Simulation summary

Formula, Symmetry, Case, Theory, Remark, Result
WMoS2Se2, Pm, -, r2SCAN, doubtful: it includes the strain energy of another functional's geometry, formation energy -0.80 eV atom⁻¹
K3ClI2, "P-3m1, no. 164", +1.2% biaxial strain in the (11-20) plane, r2SCAN, -, frequency of the lowest Γ-point optical mode (negative values denote imaginary frequencies) 42.76 1/cm; mean electronic dielectric constant ε∞ 2.591; directionally averaged long-wavelength refractive index 1.610
IrO2, -, nanosheet, r²SCAN+SOC, -, work function 6.59 eV
TiSnS3Se, -, "nanosheet, +3% biaxial strain in its plane", PBEsol+SOC, -, work function 6.02 eV